With GAM, we obtain for Cr1 Mo4 Si3 (space group I4/mcm) (remark: doubtful: it includes the strain energy of another functional's geometry) a formation energy from the elements of -0.83 eV/atom.